First-principles data

When chalcopyrite AgGaTe2 (-1% uniaxial strain along [110]) is calculated with HSE06, the effective mass of electrons is 0.10 m0.
We ran r2SCAN on Mg4ZnGa (No. 123) and found that its volume per atom is 19 Å^3/atom.
When C7H8S (No. 4) (at 2 GPa) is calculated with HSE06+D3, the maximum distance from H to its first-shell neighbors is 1.345 angstrom and the dilatation ΔV/V is -13.54 %.
We ran rMS-RPBEl on Ni4Ru3Al (No. 47) and found that its density of electronic states g(E) within roughly 0.2 eV on either side of the Fermi level is 1.123 states/eV per atom.
When Cu2MnF6 (No. 12) is calculated with r2SCAN, the net magnetic moment μ is 0.3 μB per atom.
When MgBeZn2Te4 (No. 156) is calculated with PBEsol+D3(BJ), the hole effective mass (harmonic mean over directions) is 0.313 m0.
We ran rVV10 on Zr5Se6Te4 (P-3m1) (-0.5% biaxial strain in the (0001) plane) and found that its density of electronic states g(E) within roughly 0.4 eV on either side of the Fermi level is 0.297 states/eV per atom, its total energy per atom referenced to zero strain is 0.418 meV atom⁻¹ and its mean in-plane stress (negative in compression) is -0.526 GPa.
When ZnSiO3 (No. 155) is calculated with rigid-ion Morse (force field), the stiffness matrix element C44 is 44.20 GPa, the polycrystalline Poisson's ratio ν (Hill average) is 0.349, the longitudinal sound velocity vl (polycrystalline) is 7.784 km s⁻¹, the polycrystalline transverse sound velocity is 3.747 km s⁻¹ and the θD from the mean sound velocity is 603.9 K.
When CaAl2As2 (No. 166) (+3.6% shear strain between [1-100] and [11-20]) is calculated with CAM-B3LYP, the computed lowest direct band-gap energy E_dir is 4.058 eV.
When VSSe (No. 8) (on the lattice of MoSSe) is calculated with rev-vdW-DF2, the net magnetic moment μ is 0.3 μB per atom.
When In7P2As3Sb2 (No. 160) is calculated with r2SCAN, the volume per atom is 30 Å^3/atom.
We ran PBEsol on CuAlSe2 (P42/m) and found that its computed Eg is 2.2 eV. In experiments on CuAlSe2 (chalcopyrite, I-42d), the band gap is 2.67 eV.